Relaxed structures from a DFT study of interstitial O near the interface of amorphous HfO2 on amorphous In2O3

They can include metastable forms and reference structures, such as a clean host or a free molecule. Learned potentials proposed many of the starting structures, and made any amorphous part.

A periodic cell (Hf40In52O159), relaxed in r2SCAN:
251
Lattice="11 0 0 0 11 0 0 0 26.2338" pbc="T T T"
O 10.864 9.536 0.015
Hf 5.433 5.516 0.204
Hf 7.716 8.202 0.24
O 5.841 9.528 0.24
O 9.498 7.206 0.279
O 10.975 4.618 0.353
O 1.062 0.878 0.537
In 9.794 0.288 0.623
O 3.814 6.532 0.649
O 7.678 1.001 0.787
In 1.721 5.774 0.791
O 2.715 3.715 0.936
O 2.754 9.733 1.095
In 5.741 0.405 1.425
In 0.739 2.948 1.361
In 4.347 8.414 1.418
O 3.808 1.321 1.572
O 8.651 9.479 1.648
O 9.892 2.034 1.848
O 6.543 7.399 1.829
O 5.747 4.581 1.903
In 7.892 2.904 2.042
In 10.625 8.504 1.975
O 1.306 7.349 2.199
In 2.131 0.199 2.445
In 4.221 3.183 2.569
O 6.057 2.072 2.825
O 0.975 4.76 2.799
O 8.26 4.689 3.117
O 1.368 2.01 3.233
O 5.773 10.239 3.211
O 0.236 10.268 3.191
In 7.464 8.969 3.311
O 4.052 7.977 3.413
O 3.439 5.069 3.461
In 6.513 5.877 3.485
In 10.168 5.395 3.571
O 9.698 7.498 3.621
In 10.371 1.467 3.882
In 2.308 6.863 3.908
O 8.361 1.983 4.086
O 4.579 5.346 4.355
In 6.598 0.855 4.534
O 2.735 10.737 4.493
O 3.746 2.7 4.617
In 1.714 3.693 4.584
O 10.528 3.483 4.742
O 7.006 7.519 4.685
O 8.025 10.254 4.905
In 4.332 9.275 5.002
In 0.926 9.834 5.254
In 8.428 3.613 5.519
O 1.537 5.646 5.531
O 2.31 8.253 5.543
O 6.744 5.009 5.619
O 10.686 0.566 5.734
O 9.457 5.585 5.663
In 8.941 7.565 5.663
O 5.118 0.075 5.95
In 5.014 3.828 5.896
In 3.175 1.134 6.045
O 6.711 2.384 6.106
O 1.732 2.75 6.54
O 10.431 8.889 6.481
In 9.037 10.525 6.659
O 4.777 8.171 6.8
In 10.922 4.942 6.99
In 6.131 6.465 7.084
In 2.791 6.818 7.112
O 4.329 5.321 7.292
O 7.717 7.928 7.341
O 4.258 2.439 7.415
O 9.665 3.12 7.394
O 1.911 10.972 7.433
In 0.312 1.597 7.562
In 5.986 1.309 7.729
O 7.452 10.795 8.019
O 1.682 5.096 8.149
O 10.24 6.497 8.33
In 5.927 9.25 8.307
O 10.18 0.017 8.421
In 2.949 3.57 8.536
O 7.414 5.058 8.605
In 0.288 9.085 8.597
O 1.815 7.72 8.706
O 4.665 10.941 8.87
In 8.369 6.989 9.155
O 5.984 7.34 9.19
In 8.709 3.416 9.306
O 1.526 2.109 9.386
In 2.625 0.241 9.487
O 6.611 2.302 9.515
In 0.781 6.007 9.777
O 9.541 8.781 9.764
O 10.49 4.293 9.905
In 8.655 10.744 9.976
In 6.042 4.466 10.093
O 4.057 4.089 10.192
O 6.614 9.825 10.439
O 1.315 9.938 10.416
O 9.342 1.727 10.623
In 5.603 0.706 10.721
In 0.349 2.855 11.093
O 7.941 7.175 11.245
In 5.724 7.826 11.226
O 3.625 0.922 11.264
O 7.828 4.152 11.26
O 3.595 7.345 11.306
O 1.659 4.699 11.529
O 0.468 7.122 11.493
O 5.75 5.742 11.796
In 2.018 8.569 11.824
In 9.671 8.208 11.873
In 3.658 5.318 11.966
O 8.944 10.218 12.079
O 6.719 1.01 12.395
In 8.231 2.477 12.385
O 0.986 1.584 12.744
O 10.203 3.652 12.845
In 7.726 5.683 12.775
In 3.114 2.043 12.919
In 0.239 5.476 13
O 4.362 3.621 13.153
O 5.803 8.686 13.159
O 0.174 9.046 13.312
In 10.47 10.983 13.291
In 7.196 10.201 13.36
O 9.507 6.733 13.457
O 3.078 9.054 13.553
O 9.242 1.538 13.993
O 7.157 3.437 14.095
O 4 6.053 14.192
O 1.486 4.026 14.284
O 3.648 0.965 14.592
Hf 0.106 2.653 14.6
O 6.768 5.957 14.598
Hf 4.479 8.086 14.723
O 8.712 9.268 14.733
Hf 5.358 4.309 14.8
O 0.805 6.505 14.754
In 2.211 10.412 14.84
O 0.476 0.54 15.123
O 6.881 0.37 15.162
Hf 10.443 8.029 15.156
Hf 2.412 5.515 15.545
Hf 7.92 2.233 15.602
O 9.644 3.645 15.628
O 6.139 8.403 15.815
O 1.181 8.845 15.77
O 3.559 3.85 15.935
O 3.844 9.753 16.091
Hf 4.898 0.621 16.207
O 5.883 2.624 16.237
O 9.245 6.554 16.299
O 3.327 7.203 16.336
Hf 7.141 6.837 16.433
Hf 8.077 10.102 16.528
O 9.118 0.865 16.587
O 0.861 2.442 16.603
O 5.668 5.373 16.701
O 10.052 9.441 16.942
Hf 9.381 4.747 17.288
Hf 0.07 0.744 17.4
O 1.715 5.071 17.383
Hf 2.269 8.524 17.427
O 8.012 3.249 17.462
O 6.223 10.71 17.476
O 3.639 1.179 17.624
Hf 2.541 3.124 17.645
O 7.814 8.378 17.756
O 1.531 10.418 17.89
Hf 6.217 4.009 17.997
O 7.631 5.628 18.242
O 0.644 7.501 18.164
O 4.38 3.445 18.545
O 10.585 4.454 18.792
Hf 9.902 8.621 18.824
O 8.445 10.389 18.818
O 10.066 1.545 19.034
O 1.477 1.67 18.954
Hf 6.539 9.67 19.133
O 3.165 9.037 19.246
Hf 2.907 0.151 19.388
Hf 1.188 5.829 19.391
O 5.813 7.833 19.413
O 2.107 3.891 19.631
O 3.128 6.28 19.581
O 9.049 7.178 19.902
O 4.953 10.745 19.897
Hf 0.22 2.922 20.128
O 6.112 4.48 20.079
Hf 7.127 6.404 20.229
O 10.478 9.884 20.259
Hf 8.916 0.597 20.422
Hf 4.07 3.654 20.512
O 7.184 1.792 20.575
Hf 4.011 7.649 20.568
O 0.504 7.41 20.694
O 3.631 1.697 20.797
O 7.164 10.23 21.055
O 0.275 4.912 21.187
O 1.909 10.729 21.213
O 9.557 2.484 21.329
O 8.414 5.133 21.299
Hf 5.613 0.768 21.544
O 5.475 6.646 21.581
Hf 7.437 3.479 21.814
Hf 0.834 9.084 21.764
O 3.183 4.727 21.945
Hf 9.875 6.536 21.858
O 1.061 2.454 21.984
O 7.797 7.602 21.981
O 5.361 2.852 22.131
O 2.769 8.015 22.107
O 9.305 0.116 22.363
O 10.001 8.526 22.665
O 4.237 10.897 22.709
Hf 2.458 1.055 22.805
Hf 8.029 9.559 22.886
Hf 1.298 4.441 23.021
O 6.471 4.767 23.212
Hf 10.208 1.769 23.275
O 0.543 6.419 23.283
Hf 6.576 6.774 23.435
O 6.754 0.315 23.483
O 8.192 2.752 23.485
Hf 4.426 4.41 23.571
O 6.163 8.807 23.652
O 0.793 0.574 23.807
O 2.971 2.824 23.78
O 9.063 6.304 23.897
O 1.152 9.001 23.857
O 10.726 3.637 23.989
O 4.641 6.401 24.136
Hf 2.632 7.3 24.089
O 2.529 5.233 24.433
Hf 5.03 10.302 24.529
Hf 10.459 7.869 24.727
O 3.132 0.434 24.831
O 8.569 9.036 24.807
O 3.533 8.915 24.948
O 9.307 1.09 25.001
Hf 7.403 1.807 25.098
In 9.386 4.753 25.294
O 4.959 3.852 25.455
O 6.874 6.59 25.524
O 5.477 1.13 25.565
Hf 1.762 10.124 25.56
O 1.27 7.337 25.655
In 3.512 2.241 25.84
O 7.867 3.588 26.145

A periodic cell (Hf40In52O159, charge -1, net moment 1 μB), relaxed in r2SCAN:
251
Lattice="11 0 0 0 11 0 0 0 26.2338" pbc="T T T"
Hf 7.724 8.182 0.211
O 5.845 9.495 0.208
Hf 5.513 5.519 0.261
O 9.515 7.182 0.258
O 10.948 4.584 0.409
In 9.805 0.259 0.636
O 1.049 0.813 0.586
In 1.761 5.7 0.627
O 3.831 6.481 0.59
O 7.713 0.937 0.721
O 2.694 3.66 0.958
O 2.769 9.626 1.145
In 5.764 0.325 1.403
In 0.742 2.9 1.41
In 4.389 8.336 1.428
O 3.781 1.24 1.586
O 6.466 7.255 1.628
O 8.614 9.47 1.595
O 9.88 2.008 1.907
In 10.663 8.404 1.898
In 7.901 2.913 2.013
O 5.637 4.601 2.003
O 1.311 7.165 2.192
In 2.111 0.134 2.476
O 6.104 2.01 2.634
In 4.23 3.042 2.66
O 0.972 4.678 2.864
O 8.231 4.74 3.141
O 0.235 10.118 3.112
O 5.707 10.083 3.189
O 1.294 1.923 3.302
In 6.38 6.018 3.406
O 4.273 7.473 3.38
In 7.635 9.056 3.406
In 10.165 5.471 3.474
O 9.454 7.571 3.469
In 2.417 6.485 3.807
In 10.242 1.524 3.985
O 8.221 2.023 4.049
O 3.5 4.426 4.042
O 2.736 10.556 4.479
In 6.343 0.909 4.576
O 4.35 1.934 4.637
In 1.546 3.585 4.625
O 6.995 7.558 4.654
O 10.362 3.593 4.88
In 4.325 9.018 4.865
O 7.943 10.461 4.914
In 0.865 9.637 5.116
O 6.177 4.94 5.206
In 8.104 3.702 5.298
O 10.885 6.309 5.315
O 2.322 8.096 5.336
O 1.844 5.501 5.577
O 10.711 0.507 5.705
In 9.043 7.434 5.697
In 4.663 3.675 5.808
In 3.221 0.838 6.139
O 6.66 2.391 6.193
O 8.53 5.469 6.244
O 5.128 10.639 6.16
O 1.847 2.517 6.377
O 10.393 8.931 6.476
O 4.727 7.841 6.646
In 8.994 10.534 6.681
In 6.257 6.276 6.933
In 10.558 4.957 6.955
In 2.784 6.782 7.075
O 7.651 8.034 7.204
O 4.265 5.167 7.297
O 4.177 2.306 7.498
In 0.337 1.617 7.555
O 9.74 3.074 7.592
O 1.895 10.877 7.596
In 6.021 1.412 7.893
In 5.804 9.315 7.869
O 1.465 4.995 8.072
O 7.428 10.823 8.102
O 10.056 6.5 8.344
O 10.153 0.093 8.411
In 2.948 3.664 8.529
O 1.738 7.702 8.603
In 0.387 9.273 8.58
O 7.272 5.186 8.659
O 4.739 10.955 9.018
In 8.24 7.21 9.112
O 6.011 7.701 9.163
O 1.526 2.175 9.374
In 8.716 3.56 9.384
In 2.695 0.356 9.589
O 6.62 2.408 9.632
In 0.673 6.079 9.662
O 9.584 8.877 9.723
In 8.655 10.832 10.002
O 4.017 4.191 10.2
In 6.005 4.514 10.167
O 10.408 4.463 10.18
O 1.374 9.996 10.436
O 9.35 1.829 10.662
In 5.594 0.844 10.877
O 6.703 10.041 10.9
In 0.366 2.884 11.095
O 7.928 7.336 11.23
In 5.689 8.027 11.188
O 7.798 4.264 11.334
O 3.586 7.438 11.263
O 3.608 1.122 11.358
O 0.493 7.146 11.439
O 1.705 4.677 11.601
O 5.73 5.912 11.751
In 9.716 8.275 11.813
In 2.011 8.608 11.849
In 3.66 5.425 11.972
O 9.058 10.302 12.073
In 8.291 2.6 12.448
O 6.724 1.226 12.538
In 7.673 5.874 12.744
O 0.965 1.593 12.754
O 10.235 3.675 12.927
In 0.221 5.506 12.913
In 3.042 2.256 13.037
O 4.47 3.704 13.137
O 5.832 8.688 13.219
In 7.203 10.274 13.201
In 10.512 0.011 13.323
O 0.221 9.055 13.298
O 9.52 6.796 13.414
O 3.12 9.07 13.562
O 9.269 1.564 14.038
O 7.22 3.514 14.203
O 3.986 6.093 14.178
O 1.622 3.916 14.267
O 3.65 1.025 14.609
Hf 0.131 2.665 14.619
O 6.722 6.046 14.585
O 0.792 6.435 14.726
Hf 4.53 8.101 14.724
O 8.738 9.278 14.687
Hf 5.408 4.336 14.81
In 2.248 10.435 14.827
Hf 10.45 8.026 15.113
O 6.898 0.36 15.154
O 0.509 0.55 15.153
Hf 2.433 5.514 15.524
Hf 7.942 2.216 15.624
O 9.695 3.643 15.679
O 1.204 8.83 15.73
O 6.168 8.433 15.877
O 3.609 3.873 15.954
O 3.861 9.764 16.091
Hf 4.93 0.635 16.19
O 5.905 2.612 16.271
O 9.247 6.546 16.279
O 3.348 7.188 16.349
Hf 7.159 6.846 16.446
Hf 8.086 10.078 16.476
O 9.138 0.838 16.603
O 0.896 2.451 16.629
O 5.711 5.374 16.717
O 10.061 9.4 16.904
Hf 9.403 4.753 17.301
Hf 0.091 0.759 17.399
O 1.738 5.071 17.378
Hf 2.282 8.531 17.389
O 8.044 3.244 17.489
O 6.251 10.728 17.48
O 3.667 1.181 17.631
Hf 2.577 3.134 17.645
O 7.851 8.379 17.77
O 1.536 10.424 17.878
Hf 6.246 3.998 18.005
O 0.669 7.5 18.152
O 7.656 5.63 18.255
O 4.408 3.449 18.564
O 10.614 4.462 18.805
Hf 9.917 8.628 18.799
O 8.484 10.387 18.822
O 10.087 1.56 19.041
O 1.504 1.673 18.971
Hf 6.575 9.678 19.115
O 3.173 9.039 19.219
Hf 2.929 0.158 19.369
Hf 1.218 5.834 19.375
O 5.843 7.839 19.387
O 2.135 3.898 19.639
O 3.163 6.264 19.593
O 9.086 7.18 19.9
O 4.968 10.723 19.907
Hf 0.247 2.928 20.131
O 6.143 4.473 20.091
Hf 7.157 6.405 20.215
O 10.511 9.887 20.247
Hf 8.944 0.6 20.421
Hf 4.094 3.671 20.525
Hf 4.037 7.67 20.53
O 7.208 1.796 20.585
O 0.543 7.406 20.682
O 3.674 1.705 20.783
O 7.186 10.239 21.051
O 0.297 4.91 21.197
O 1.939 10.742 21.214
O 9.585 2.488 21.339
O 8.439 5.133 21.294
Hf 5.625 0.774 21.531
O 5.491 6.647 21.535
Hf 0.863 9.091 21.739
Hf 7.458 3.485 21.82
Hf 9.914 6.529 21.837
O 1.096 2.465 21.992
O 3.203 4.724 21.985
O 7.816 7.598 21.978
O 5.381 2.85 22.148
O 2.808 8.042 22.079
O 9.329 0.117 22.365
O 10.028 8.524 22.641
O 4.258 10.924 22.723
Hf 2.468 1.052 22.821
Hf 8.048 9.556 22.868
Hf 1.326 4.439 23.026
O 6.477 4.772 23.201
Hf 10.232 1.776 23.281
O 0.63 6.442 23.251
Hf 6.535 6.79 23.39
O 6.787 0.316 23.502
O 8.219 2.776 23.503
Hf 4.453 4.386 23.607
O 6.162 8.822 23.615
O 0.806 0.584 23.809
O 3.004 2.808 23.808
O 1.175 9.017 23.835
O 9.173 6.286 23.881
O 10.762 3.643 24.007
Hf 2.644 7.295 24.042
O 4.609 6.408 24.052
O 2.513 5.22 24.503
Hf 5.035 10.297 24.526
Hf 10.478 7.87 24.689
O 8.579 9.011 24.778
O 3.129 0.406 24.867
O 3.545 8.897 24.932
O 9.352 1.113 25.009
Hf 7.421 1.777 25.088
In 9.393 4.743 25.294
O 6.907 6.565 25.433
O 4.98 3.866 25.496
O 5.479 1.123 25.568
O 1.289 7.373 25.639
Hf 1.792 10.06 25.588
In 3.543 2.221 25.872
O 7.849 3.604 26.162
O 10.866 9.506 26.223

A periodic cell (Hf40In52O159), relaxed in r2SCAN:
251
Lattice="11 0 0 0 11 0 0 0 26.2338" pbc="T T T"
O 10.889 9.479 0.014
O 9.545 7.127 0.236
Hf 7.744 8.143 0.208
O 5.872 9.453 0.244
Hf 5.655 5.436 0.332
O 0.038 4.577 0.407
In 1.852 5.695 0.514
In 9.854 0.237 0.612
O 1.085 0.803 0.578
O 3.958 6.404 0.565
O 7.75 0.886 0.732
O 2.741 3.663 0.994
O 2.822 9.633 1.119
In 5.771 0.313 1.398
In 0.781 2.92 1.439
In 4.384 8.279 1.378
O 3.808 1.235 1.592
O 6.586 7.157 1.658
O 8.68 9.343 1.658
O 9.925 1.98 1.886
In 10.718 8.295 1.915
In 7.951 2.86 2.064
O 5.688 4.552 2.096
O 1.494 7.192 2.068
In 2.146 0.104 2.455
O 6.135 1.975 2.654
In 4.251 3.019 2.686
O 1.037 4.725 2.97
O 0.237 10.115 3.092
O 8.314 4.659 3.153
O 5.691 10.114 3.219
O 1.371 1.895 3.278
O 4.316 7.503 3.358
In 7.557 9.08 3.361
In 6.567 5.898 3.464
In 2.51 6.409 3.689
O 9.836 7.439 3.695
In 10.206 5.331 3.781
In 10.299 1.387 3.915
O 8.269 1.916 4.088
O 3.576 4.43 4.108
O 2.719 10.532 4.493
In 6.359 0.877 4.572
In 1.609 3.503 4.641
O 7.103 7.539 4.59
O 4.355 1.93 4.653
O 10.451 3.377 4.803
In 4.279 9.021 4.846
O 7.92 10.363 4.957
In 0.845 9.556 5.08
O 2.292 8.022 5.282
O 6.374 4.947 5.381
In 8.295 3.518 5.487
O 1.832 5.499 5.535
O 10.741 0.43 5.691
O 0.434 5.927 5.654
In 8.966 7.482 5.703
In 4.79 3.661 5.812
O 9.02 5.437 5.915
In 3.223 0.825 6.144
O 6.683 2.331 6.205
O 5.126 10.635 6.174
O 1.851 2.531 6.45
O 10.376 8.866 6.49
O 4.672 7.871 6.645
In 9.009 10.533 6.675
In 6.101 6.279 7.081
In 2.755 6.803 7.081
O 7.588 7.894 7.24
In 10.536 4.893 7.342
O 4.237 5.16 7.271
O 9.542 2.96 7.428
In 0.331 1.55 7.52
O 4.208 2.303 7.479
O 1.893 10.857 7.58
In 5.995 1.321 7.866
In 5.767 9.281 7.896
O 1.566 5.073 8.094
O 7.419 10.75 8.097
O 10.139 0.064 8.41
In 2.945 3.616 8.499
O 10.113 6.61 8.466
O 7.292 5.132 8.597
O 1.775 7.73 8.646
In 0.314 9.188 8.608
O 4.706 10.903 9.004
In 8.226 7.17 9.16
O 5.936 7.61 9.161
O 1.51 2.143 9.346
In 8.611 3.378 9.34
In 2.645 0.297 9.569
O 6.598 2.36 9.597
O 10.457 4.288 9.723
In 0.792 6.076 9.763
O 9.52 8.877 9.762
In 8.614 10.794 10.012
In 5.997 4.503 10.149
O 4.007 4.166 10.185
O 1.309 9.977 10.452
O 9.319 1.778 10.656
In 5.571 0.774 10.851
O 6.674 9.983 10.867
In 0.329 2.908 11.03
In 5.656 7.985 11.205
O 3.59 1.055 11.319
O 7.819 4.253 11.263
O 7.886 7.303 11.252
O 3.537 7.413 11.284
O 1.61 4.758 11.474
O 0.437 7.168 11.482
O 5.711 5.865 11.752
In 9.658 8.277 11.859
In 1.975 8.617 11.882
In 3.626 5.399 11.962
O 9.011 10.307 12.098
In 8.246 2.589 12.422
O 6.688 1.203 12.505
O 0.966 1.648 12.716
O 10.21 3.706 12.795
In 7.661 5.82 12.763
In 3.062 2.182 12.983
In 0.211 5.531 12.981
O 4.393 3.707 13.127
O 5.799 8.695 13.211
In 7.173 10.268 13.233
In 10.512 0.051 13.278
O 0.18 9.083 13.31
O 9.483 6.787 13.436
O 3.096 9.102 13.566
O 9.266 1.611 14.004
O 7.186 3.553 14.138
O 1.531 4.038 14.221
O 3.967 6.105 14.174
O 3.647 1.035 14.598
Hf 0.111 2.702 14.591
O 6.696 6.068 14.587
O 0.779 6.517 14.748
Hf 4.502 8.123 14.733
O 8.697 9.287 14.706
Hf 5.361 4.37 14.803
In 2.232 10.466 14.842
O 6.889 0.401 15.143
O 0.495 0.596 15.11
Hf 10.429 8.08 15.141
Hf 2.405 5.557 15.532
Hf 7.925 2.265 15.592
O 9.672 3.704 15.617
O 1.186 8.883 15.74
O 3.563 3.898 15.925
O 6.132 8.459 15.875
O 3.849 9.797 16.093
Hf 4.919 0.661 16.193
O 5.888 2.658 16.235
O 9.237 6.588 16.283
O 3.323 7.225 16.343
Hf 7.142 6.884 16.442
Hf 8.078 10.133 16.484
O 9.125 0.899 16.577
O 0.876 2.489 16.59
O 5.683 5.404 16.706
O 10.056 9.473 16.908
Hf 9.396 4.788 17.279
Hf 0.073 0.798 17.391
O 8.032 3.284 17.447
O 1.712 5.1 17.374
Hf 2.262 8.569 17.397
O 6.244 10.767 17.477
O 3.659 1.222 17.622
Hf 2.555 3.167 17.645
O 7.849 8.422 17.752
O 1.526 10.469 17.872
Hf 6.233 4.032 17.993
O 0.646 7.535 18.139
O 7.645 5.659 18.236
O 4.388 3.496 18.546
O 10.595 4.489 18.793
Hf 9.904 8.663 18.797
O 8.472 10.43 18.817
O 1.492 1.719 18.945
O 10.079 1.587 19.037
Hf 6.569 9.712 19.117
O 3.169 9.087 19.203
Hf 2.922 0.198 19.366
Hf 1.198 5.865 19.372
O 5.844 7.869 19.356
O 2.124 3.934 19.638
O 3.14 6.311 19.562
O 9.068 7.218 19.894
O 4.964 10.755 19.904
Hf 0.235 2.962 20.131
O 6.138 4.492 20.076
Hf 7.154 6.428 20.204
O 10.498 9.921 20.241
Hf 8.94 0.627 20.429
Hf 4.09 3.7 20.52
Hf 4.036 7.704 20.494
O 7.205 1.82 20.591
O 0.523 7.436 20.665
O 3.672 1.736 20.772
O 7.185 10.259 21.057
O 0.284 4.934 21.192
O 1.929 10.785 21.201
O 9.58 2.514 21.341
O 8.432 5.156 21.284
Hf 5.624 0.801 21.531
O 5.49 6.679 21.494
Hf 0.856 9.125 21.72
Hf 7.454 3.51 21.828
Hf 9.906 6.551 21.836
O 1.094 2.497 21.991
O 3.198 4.74 21.988
O 7.814 7.612 21.988
O 2.802 8.096 22.031
O 5.375 2.874 22.146
O 9.33 0.142 22.372
O 10.029 8.545 22.636
O 4.263 10.946 22.727
Hf 2.465 1.076 22.826
Hf 8.057 9.574 22.88
Hf 1.32 4.46 23.023
O 6.467 4.799 23.195
O 0.666 6.476 23.218
Hf 10.232 1.812 23.285
Hf 6.494 6.818 23.367
O 6.794 0.336 23.52
O 8.203 2.785 23.51
Hf 4.45 4.403 23.617
O 6.174 8.847 23.626
O 0.806 0.622 23.812
O 3.004 2.825 23.821
O 1.182 9.061 23.807
O 9.229 6.294 23.885
O 4.568 6.445 23.946
O 10.752 3.681 24.008
Hf 2.648 7.326 23.979
O 2.51 5.239 24.518
Hf 5.045 10.316 24.523
Hf 10.5 7.885 24.672
O 8.605 9.023 24.794
O 3.139 0.415 24.866
O 3.563 8.903 24.91
O 9.368 1.146 25.021
Hf 7.439 1.791 25.108
In 9.429 4.795 25.361
O 6.903 6.569 25.406
O 5.008 3.865 25.5
O 5.499 1.118 25.593
O 1.328 7.413 25.6
Hf 1.81 10.053 25.584
In 3.554 2.221 25.881
O 7.845 3.64 26.206

A periodic cell (Hf40In52O159), relaxed in r2SCAN:
251
Lattice="11 0 0 0 11 0 0 0 26.2338" pbc="T T T"
O 10.893 9.452 0.034
Hf 7.736 8.117 0.234
Hf 5.587 5.468 0.342
O 9.53 7.125 0.276
O 5.836 9.45 0.271
O 10.978 4.548 0.416
O 1.065 0.803 0.539
O 3.89 6.427 0.535
In 9.817 0.187 0.586
In 1.789 5.674 0.628
O 7.721 0.823 0.706
O 2.713 3.657 0.992
O 2.795 9.667 1.097
In 5.731 0.332 1.39
In 0.742 2.869 1.386
In 4.314 8.284 1.373
O 3.782 1.26 1.587
O 6.544 7.147 1.648
O 8.69 9.315 1.699
O 9.89 1.919 1.844
In 7.942 2.837 2.041
In 10.732 8.299 1.957
O 5.554 4.628 2.134
O 1.555 7.272 2.099
In 2.136 0.119 2.437
O 6.086 2.031 2.591
In 4.186 3.073 2.698
O 1.057 4.752 2.89
O 8.268 4.659 3.108
O 0.218 10.14 3.138
O 1.329 1.891 3.224
O 5.69 10.18 3.256
O 4.323 7.558 3.377
In 7.543 9.158 3.391
In 6.559 5.931 3.456
In 10.194 5.245 3.699
O 10.003 7.346 3.749
In 2.506 6.483 3.757
In 10.24 1.263 3.857
O 8.211 1.88 4.03
O 3.433 4.515 4.226
O 2.759 10.655 4.452
In 6.338 0.949 4.558
O 4.356 2.041 4.636
O 10.348 3.258 4.627
In 1.543 3.459 4.595
O 7.21 7.55 4.557
In 4.351 9.123 4.848
O 7.928 10.403 4.986
In 0.926 9.648 5.145
O 6.375 5.003 5.37
O 2.477 8.271 5.408
In 8.331 3.495 5.462
O 0.625 5.111 5.571
O 1.405 6.322 5.575
O 10.731 0.439 5.699
In 9.048 7.448 5.688
In 4.779 3.746 5.827
O 9.076 5.406 5.936
In 3.239 0.891 6.135
O 6.689 2.395 6.197
O 5.155 10.749 6.177
O 1.842 2.535 6.429
O 10.44 8.855 6.492
O 4.797 7.941 6.648
In 9.028 10.485 6.695
In 6.168 6.321 7.077
In 2.837 6.901 7.133
O 7.686 7.913 7.239
O 4.268 5.245 7.289
O 9.567 2.934 7.422
In 10.56 4.87 7.414
In 0.341 1.54 7.516
O 4.224 2.365 7.473
O 1.914 10.878 7.564
In 6.006 1.343 7.833
In 5.819 9.31 7.938
O 1.632 5.122 8.097
O 7.439 10.773 8.108
O 10.163 0.043 8.42
In 2.961 3.64 8.524
O 10.203 6.652 8.451
O 7.347 5.143 8.596
In 0.333 9.172 8.622
O 1.854 7.781 8.722
O 4.721 10.927 8.99
In 8.289 7.166 9.161
O 5.998 7.608 9.161
O 1.527 2.155 9.344
In 8.626 3.356 9.334
In 2.656 0.302 9.562
O 6.617 2.368 9.577
O 10.48 4.297 9.69
In 0.866 6.096 9.778
O 9.548 8.872 9.783
In 8.639 10.789 10.02
In 6.032 4.523 10.137
O 4.045 4.17 10.196
O 1.319 9.999 10.471
O 9.348 1.776 10.657
In 5.596 0.779 10.833
O 6.689 9.977 10.847
In 0.346 2.916 11.027
In 5.692 7.975 11.207
O 3.614 1.054 11.308
O 7.845 4.244 11.259
O 7.923 7.286 11.254
O 3.568 7.405 11.289
O 1.634 4.756 11.47
O 0.466 7.168 11.497
O 5.742 5.86 11.759
In 9.681 8.271 11.879
In 2.006 8.621 11.874
In 3.658 5.393 11.975
O 9.024 10.302 12.106
In 8.265 2.584 12.424
O 6.71 1.194 12.492
O 0.986 1.65 12.715
O 10.23 3.705 12.787
In 7.689 5.807 12.769
In 3.086 2.163 12.981
In 0.238 5.527 12.991
O 4.408 3.695 13.133
O 5.818 8.69 13.211
In 7.188 10.265 13.241
In 10.54 0.05 13.267
O 0.198 9.081 13.321
O 9.507 6.776 13.447
O 3.113 9.093 13.568
O 9.288 1.604 14.002
O 7.202 3.535 14.138
O 1.543 4.037 14.225
O 3.986 6.094 14.179
O 3.663 1.019 14.599
Hf 0.13 2.693 14.595
O 6.718 6.048 14.591
Hf 4.518 8.114 14.736
O 8.708 9.269 14.714
Hf 5.379 4.354 14.809
O 0.798 6.51 14.762
In 2.246 10.45 14.85
O 6.905 0.39 15.143
O 0.513 0.586 15.108
Hf 10.444 8.072 15.152
Hf 2.422 5.546 15.541
Hf 7.942 2.25 15.595
O 9.686 3.692 15.618
O 1.202 8.872 15.753
O 3.576 3.883 15.929
O 6.148 8.443 15.876
O 3.867 9.784 16.095
Hf 4.931 0.647 16.199
O 5.902 2.644 16.236
O 9.251 6.576 16.292
O 3.34 7.215 16.347
Hf 7.156 6.868 16.447
Hf 8.089 10.116 16.49
O 9.14 0.883 16.577
O 0.888 2.475 16.592
O 5.695 5.388 16.71
O 10.068 9.456 16.918
Hf 9.407 4.773 17.283
Hf 0.087 0.779 17.392
O 8.044 3.268 17.449
O 1.729 5.087 17.381
Hf 2.273 8.547 17.411
O 6.257 10.75 17.477
O 3.668 1.203 17.624
Hf 2.568 3.15 17.648
O 7.855 8.403 17.758
O 1.538 10.448 17.88
Hf 6.245 4.016 17.997
O 0.655 7.518 18.149
O 7.654 5.642 18.243
O 4.402 3.472 18.551
O 10.607 4.467 18.792
Hf 9.911 8.642 18.808
O 8.478 10.41 18.819
O 1.502 1.699 18.945
O 10.09 1.561 19.038
Hf 6.574 9.691 19.121
O 3.183 9.067 19.215
Hf 2.931 0.176 19.374
Hf 1.207 5.844 19.382
O 5.848 7.852 19.375
O 2.135 3.913 19.64
O 3.144 6.301 19.571
O 9.07 7.2 19.904
O 4.976 10.746 19.902
Hf 0.244 2.939 20.131
O 6.147 4.472 20.082
Hf 7.155 6.409 20.216
O 10.501 9.896 20.255
Hf 8.95 0.6 20.431
Hf 4.102 3.672 20.526
Hf 4.035 7.686 20.523
O 7.215 1.795 20.595
O 0.525 7.417 20.676
O 3.668 1.71 20.79
O 7.192 10.23 21.061
O 0.291 4.91 21.188
O 1.935 10.748 21.205
O 9.591 2.485 21.342
O 8.439 5.133 21.289
Hf 5.638 0.773 21.54
O 5.491 6.656 21.51
Hf 0.857 9.096 21.744
Hf 7.459 3.487 21.832
Hf 9.909 6.528 21.845
O 1.099 2.465 21.989
O 3.209 4.718 21.981
O 7.815 7.586 22
O 5.385 2.846 22.149
O 2.796 8.06 22.062
O 9.332 0.113 22.375
O 10.025 8.516 22.653
O 4.268 10.908 22.722
Hf 2.483 1.055 22.814
Hf 8.061 9.546 22.89
Hf 1.329 4.434 23.023
O 6.47 4.776 23.199
O 0.653 6.439 23.224
Hf 10.243 1.777 23.278
Hf 6.5 6.793 23.385
O 6.794 0.314 23.512
O 8.22 2.772 23.514
Hf 4.448 4.39 23.623
O 6.173 8.826 23.638
O 0.819 0.572 23.801
O 3.008 2.806 23.813
O 1.165 9.008 23.84
O 9.211 6.264 23.9
O 10.768 3.639 24.01
O 4.575 6.427 23.973
Hf 2.633 7.286 24.026
O 2.518 5.205 24.502
Hf 5.034 10.289 24.531
Hf 10.486 7.842 24.702
O 8.595 9.002 24.814
O 3.145 0.415 24.852
O 3.539 8.893 24.927
O 9.365 1.107 25.003
Hf 7.434 1.753 25.095
In 9.402 4.726 25.325
O 6.893 6.551 25.424
O 4.996 3.869 25.515
O 5.486 1.11 25.572
O 1.285 7.319 25.623
Hf 1.787 10.084 25.556
In 3.554 2.225 25.876
O 7.839 3.581 26.196
